| formula | system | method | remark | stable charge state across the a-InGaZn4O7 band gap [e] |
|---|---|---|---|---|
| vacant O site near the boundary between non-crystalline Al2O3 and non-crystalline InGaZn4O7 | 3.0 Å deep in the a-Al2O3 layer measured from interface 2, bonded to 3 Al | TASK | one site in one model; shallow levels aren't counted; includes a wider rearrangement of the stack; a lower structure may be missing | 2 |